Calculated properties

- an adlayer of HCOO on W(110), 1.14 nm² cell: optB88-vdW//rev-vdW-DF2 (remark: lies above a mixture of thinner and denser layers in rev-vdW-DF2) mean formation energy per adsorbate (2.6 per nm², against H2O(g), CH4(g) and H2(g)) -0.28 eV, mean formation energy per adsorbate (3.5 per nm², against H2O(g), CH4(g) and H2(g)) -0.29 eV, mean formation energy per adsorbate (5.3 per nm², against H2O(g), CH4(g) and H2(g)) -0.35 eV
- gas-phase reaction CH2CHCHCCCH2 → CH2CHCCCCH2 + H: ωB97M(2)//PBE0-D3(BJ) reaction enthalpy at 298 K 372.7 kJ/mol
- non-crystalline In–Ga–Zn oxide with [In]:[Ga]:[Zn] = 1:2:1, Ga atom (with a share of the trapped electrons; neighbours O at 1.88, 2.01 and 2.04 Å; nearest metal Ga at 2.52 Å; 1.55 Å from the defect) at an O vacancy (charge 0; the missing O was bonded to 3 Ga; nearest metals Ga at 1.5 Å, Ga at 1.7 Å, Ga at 2.6 Å, Ga at 3.4 Å and Zn at 3.4 Å): HSE06 on r2SCAN geometries (remark: such values missed their lab check; a learned potential made the glass) quadrupole coupling C_Q of ⁷¹Ga 25.2 MHz, field-gradient asymmetry η 0.77
- β-Ga2O3 (C2/m) with Cl on 1.11% of the O sites (6.3×10²⁰ cm⁻³), periodic array of neutral dopants, site beside 3 Ga (1 of them tetrahedral), at the undoped r2SCAN lattice: DFT-r2SCAN (remark: not checked against measurements) change from spin-orbit coupling in the Fermi level's depth in the band (undoped host with as many electrons in rigid bands) 0.000 eV
- the gas-phase reaction Co(acac)2 + NH3 → Co(NH2)(acac) + Hacac, acac: acetylacetonato: PBE0-D3(BJ) (remark: not checked against measurements) reaction enthalpy at 298 K 148.2 kJ/mol, reaction entropy at 298 K and 1 bar 66 J/(mol K)
- the gas-phase ligand exchange TiCl4 + Al(CH3)3 → Ti(CH3)Cl3 + Al(CH3)2Cl: transition-state theory with Eckart tunneling on ωB97M-V//ωB97X-D3(BJ) (remark: not checked against measurements; overstated, as the saddle lies below the reactants) log10 of the rate constant in cm³ molecule⁻¹ s⁻¹ (100 °C, high-pressure limit) -12.2, log10 of the rate constant in cm³ molecule⁻¹ s⁻¹ (200 °C, high-pressure limit) -12.6, log10 of the rate constant in cm³ molecule⁻¹ s⁻¹ (300 °C, high-pressure limit) -12.9, log10 of the rate constant in cm³ molecule⁻¹ s⁻¹ (400 °C, high-pressure limit) -13.0
- α-gallium sesquioxide, phosphorus-on-gallium substitution (P_Ga), uncharged: DFT-r2SCAN displacement of P from the lattice site 0.30 Å
- interstitial H near the monoclinic HfO2(001)/amorphous SiO2 interface, 0.6 Å into the monoclinic HfO2 from interface 2, bonded to 1 O at charge +2, bonded to 1 Hf + 1 Si at charge -1, Fermi level at the VBM of monoclinic HfO2, against H2 molecules: DFT-HSE06 (remark: one site in one model; not checked against measurements) formation energy (charge +2) -2.63 eV
- gas-phase reaction Al(CH3CH(CH2)CH3)2(dmap) → Al(CH3CH(CH2)CH3)(dmap) + CH3CH(CH2)CH3, dmap: 1-dimethylamino-2-propoxide: r2SCAN+rVV10//PBE0-D3(BJ) (remark: not checked against measurements) reaction enthalpy at 298 K 314.5 kJ/mol
- Si (Fd-3m) with Te on 1.85% of the Si sites (9.2×10²⁰ cm⁻³), periodic array of neutral dopants, at the undoped r2SCAN lattice, no spin-orbit coupling: DFT-r2SCAN (remark: not checked against measurements) Fermi level above the conduction band edge 0.353 eV
- bare Mo(110), reaction [C4H7O]* + Hf(NMe2)4 → NMe2* + [C4H7O]Hf(NMe2)3* (Hf(NMe2)4 = tetrakis(dimethylamido)hafnium) at a full inhibitor layer of butanal (bound by butanal → C4H7O* + ½ H2; 5.9 per nm²), 1.54 nm² cell, gas at 10 Pa: transition-state theory on r2SCAN+rVV10 (remark: not checked against measurements; from a constrained structure, not a true saddle; the final products' energy is unknown; with estimated vibrations) log10 of the net rate per site in s⁻¹, ignoring competing reactions (150 °C) -68.2, log10 of the net rate per site in s⁻¹, ignoring competing reactions (250 °C) -56.4, log10 of the net rate per site in s⁻¹, ignoring competing reactions (350 °C) -48.3
- the gas-phase dissociation GaH2Ph⁺ → GaH2 + Ph⁺: ωB97M-V//ωB97X-D3(BJ) (remark: not checked against measurements) dissociation energy at 0 K 2.90 eV
- non-crystalline In–Ga–Zn oxide with [In]:[Ga]:[Zn] = 5:1:6, In atom (bonded to 4 O and 1 H; to 6 O without the defect; 2.00 Å from the defect) at an O vacancy holding one H (charge -1; as H on metal; the missing O was bonded to 4 In; nearest metals In at 1.7 Å, In at 2.2 Å, In at 2.3 Å, In at 2.6 Å and In at 3.7 Å): HSE06 on r2SCAN geometries (remark: such values missed their lab check, which had only other elements; a learned potential made the glass; it may ionize in a larger cell; metals trap two of the electrons, and in HSE06 such forms are almost never as stable as charge +1) quadrupole coupling C_Q of ¹¹⁵In -306 MHz
- hydroxylated monoclinic ZrO2(-111), with 4.5 bridging OH per nm², reaction O-H* + RuCpEt(CO)2 → O-Ru(C5H5)(CO)2* + C2H6 (RuCpEt(CO)2 = dicarbonyl(cyclopentadienyl)(ethyl)ruthenium), 1.33 nm² cell: rev-vdW-DF2//r2SCAN+rVV10 (remark: r2SCAN+rVV10 missed its lab check on barriers; the saddle may be that of another motion) activation barrier (from the adsorbed state) 1.65 eV, transition-state energy (relative to the separated reactants) 0.94 eV
- polar orthorhombic (Pca21) Hf0.5Zr0.5O2 with La on 6.25% of the cation sites and compensating vacancies on 1.56% of the O sites, Hf15Zr15La2O63 SQS (one configuration), (111) film, in-plane strain +1% biaxial, single domain, long axis labelled 1, polarization axis labelled 3 with its sense taken from the fluorite parent: DFT-r2SCAN (remark: not checked against measurements) piezoelectric constant d33,f of a clamped film (along its normal) -2.99 pm/V
- amorphous In-Ga-Zn oxide (In:Ga:Zn = 5:1:3), O atom (of a hydroxyl; neighbours Ga at 1.89 Å (which has 4 O), In at 2.16 Å (6 O); H at 1.010 Å; 1.01 Å from the defect) at interstitial H (charge -1; as a hydroxyl; nearest metals Ga at 2.4 Å, Ga at 2.5 Å, In at 2.6 Å, Zn at 3.0 Å and In at 3.1 Å): HSE06 ΔSCF on r2SCAN geometries (remark: a learned potential made the glass; it may ionize in a larger cell; metals trap two of the electrons, and in HSE06 such forms are almost never as stable as charge +1; includes a lasting rearrangement of the glass; without the cell's charged background, about 0.2 eV higher per unit of positive charge) core-level O 1s binding-energy shift (relative to its element's mean in the defect-free film) 1.61 eV
- amorphous Si3N4 with 4.3 F and 4.3 NH per nm², reaction Ru(tmm)(CO)3 → RuC7H6O3* (in which the surface's Si-N bond parts; Ru(tmm)(CO)3 = tricarbonyl(trimethylenemethane)ruthenium), 1.16 nm² cell: r2SCAN+rVV10 (remark: one patch of a glass that a learned potential made; the slab has a lower form) Bader charge of the reacting Si atom at the transition state 3.18 e, Bader charge of the reacting N atom at the transition state -1.70 e, Bader charge of the reacting C atom at the transition state 0.92 e, Bader charge of the reacting O atom at the transition state -1.31 e
- gas-phase reaction InMe2(NHtBu) → InMe2(NH2) + Me2C=CH2: ωB97M-V//PBE0-D3(BJ) (remark: not checked against measurements) activation enthalpy at 298 K (one step) 268.7 kJ/mol, Gibbs energy of activation at 298 K and 1 bar (one step) 267 kJ/mol, Gibbs energy of activation at 500 K and 1 bar (one step) 267 kJ/mol, Gibbs energy of activation at 700 K and 1 bar (one step) 267 kJ/mol
- reaction Ti(N(CH3)2)4* → Ti(CH3NCH2)(N(CH3)2)3* + H* on Si-terminated C54-TiSi2(111): harmonic transition-state theory on rev-vdW-DF2 (remark: this method missed its lab check on barriers; the barrier may be too low, as DFT didn't follow the whole path) log10 of the forward rate constant in s⁻¹ (200 °C) 0.5, log10 of the forward rate constant in s⁻¹ (300 °C) 2.5, log10 of the forward rate constant in s⁻¹ (400 °C) 4.0, log10 of the backward rate constant in s⁻¹ (300 °C, per site at unit coverages) 4.4, log10 of the reaction probability per collision from the gas (300 °C) -4.8
- gas-phase oxidative-addition pathway from Ru(C6H6) + NH3 to RuH(C6H6)(NH2): transition-state theory with Eckart tunneling on CCSD(T)//ωB97X-D3(BJ) (ωB97X-V for some structures) (remark: the same calculation in ωB97M-V missed its lab check on rates; needs a change of spin, so may be far slower; may be far slower at low pressure; its basis overbinds saddles with such heavy atoms, so the barrier is probably too low) log10 of the rate constant in cm³ molecule⁻¹ s⁻¹ (100 °C, triplet path, high-pressure limit) -12.7, log10 of the rate constant in cm³ molecule⁻¹ s⁻¹ (200 °C, triplet path, high-pressure limit) -12.6, log10 of the rate constant in cm³ molecule⁻¹ s⁻¹ (300 °C, triplet path, high-pressure limit) -12.5, log10 of the rate constant in cm³ molecule⁻¹ s⁻¹ (400 °C, triplet path, high-pressure limit) -12.4
- amorphous carbon-doped silicon oxide (SiCOH) with a methyl/Si molar ratio of unity (represented by Si22C22O33H66), one H2 molecule, bottleneck of one cell, d(center–nearest atom) = 2.13 Å in the unperturbed host, guest–host d_min = 2.26 Å for H···H: transition-state theory on r2SCAN+rVV10 (remark: not checked against measurements; the glass is a bond-switching model; uncertain by an order of magnitude or more; a real film may be far more permeable) log10 of the permeability in mol/(m s Pa) (that cell's, dilute gas, 25 °C) -15.9, log10 of the permeability in mol/(m s Pa) (that cell's, dilute gas, 200 °C) -14.6, log10 of the permeability in mol/(m s Pa) (that cell's, dilute gas, 400 °C) -13.9
- Al/Ta co-substituted rutile TiO2 (1 Al and 1 Ta per 8 f.u., each replacing one Ti), (110) film with in-plane lattice fixed to SnO2, most favorable arrangement found, space group Cm, No. 8, a ≤ b in the ideal rutile frame: DFT (LDA) (remark: not checked against measurements; functionals give different space groups; for one orientation of the dopants; the cell is polar, so this may be a frozen ferroelectric's response; undoped rutile TiO2 comes out much too soft; includes local shifts around the defects) ionic polarization from formal charges 48.7 μC/cm²
- Si [Fd-3m], recoiling Si atom, bonded to 4 Si, 144-atom cell at 0 K, kicked along [0.33 0.32 1], 30° from pointing at a bonded neighbour, on a line that passes 1.2 Å from the Si atom 2.0 Å ahead, one trajectory after a recoil of 24.8 eV: r2SCAN molecular dynamics kinetic energy of the struck atom (at 37.28 fs) 6.74 eV, kinetic energy of the struck atom (at 54.95 fs) 0.96 eV, kinetic energy of the struck atom (at 84.78 fs) 0.53 eV
- single Cr atom on suspended single-layer GaS with one V_S in the top face, transition-state structure for through-plane migration across the sheet: r2SCAN+rVV10 deformation energy of the sheet 5.01 eV